| compound | symmetry | theory | remark | ΔH_f [eV per atom] | experiment |
|---|---|---|---|---|---|
| Rb3Cl2Br | P-3m1 | PBEsol+D3 | - | -2.25 | - |
| In8GaSi | P1 | DFT-PBEsol | - | 0.09 | - |
| V4N | Pm-3m | DFT-HSE06 | - | -0.53 | - |
| inverse perovskite LiSrH3 | Pm-3m | PET-OMat-S+D3(BJ) (machine-learned potential) | - | -0.62 | - |
| rock-salt ZrN | - | MS2 | - | -1.88 | formation enthalpy = -366 kJ/mol (cubic) |
| Ca2Ir3Sn | R-3m | DFT-PBEsol | - | -0.44 | - |
| AlIn3N3As | Pm | DFT-HSE06 | doubtful: it includes the strain energy of another functional's geometry | -0.15 | - |
| PbSiO4 | F-43m | DFT-HSE06 | - | -1.55 | - |
| RuAl2 | Fm-3m | MACE-MPA-0 (machine-learned potential) | - | -0.35 | - |
| HfTi2P4 | Immm | DFT-r2SCAN | - | -0.96 | - |
| PtNb2S6 | P1 | r²SCAN+D3(BJ) | - | -0.94 | - |
| CrTe5 | Cmcm | r²SCAN+rVV10 | - | -0.02 | - |